DFT results

With HSE06, we obtain for Au2Ga2Se3Te [C2] a cell volume per atom of 26 A^3/atom.

Calculations on CdSnN2 [I-42d, no. 122] with PBEsol yield a cell volume per atom of 16 A^3/atom.